{"formula": "Se₃TeTiZr", "sg": "P3m1, trigonal", "xc": "PBEsol+DMFT", "largest screened d-shell local moment in the paramagnetic phase [μ_B]": 0.079, "max. instantaneous d moment [μ_B]": 1.498, "quasiparticle mass renormalisation": 1.098}
{"formula": "RbRhS₂", "sg": "P-3m1, trigonal", "xc": "PBEsol+DMFT", "largest screened d-shell local moment in the paramagnetic phase [μ_B]": 0.047, "max. instantaneous d moment [μ_B]": 1.160}
{"formula": "Cu3Au-type InNi₃", "xc": "PBEsol+DMFT", "largest screened d-shell local moment in the paramagnetic phase [μ_B]": 0.201, "max. instantaneous d moment [μ_B]": 1.000, "quasiparticle mass renormalisation": 1.912}
{"formula": "CuPd₂V", "sg": "I-4m2, tetragonal", "xc": "PBEsol+DMFT", "largest screened d-shell local moment in the paramagnetic phase [μ_B]": 1.627, "max. instantaneous d moment [μ_B]": 2.445, "quasiparticle mass renormalisation": 2.627}